crystal & system & method & remark & ε(+5/+3) − E_VBM, a-In₂O₃ [eV] \\
\hline
O vacancy with added NH near the a-HfO₂/a-In₂O₃ interface & depth in a-HfO₂ = 0.0 Å, relative to interface 1 & TASK & one site in one model; the glass itself may hold the carrier; the passivant doesn't stay bonded at the defect; the defect moves or rebonds away from this site; includes a wider rearrangement of the stack; its depth differs with its charge; the same calculation in HSE06 missed its lab check & 0.77 \\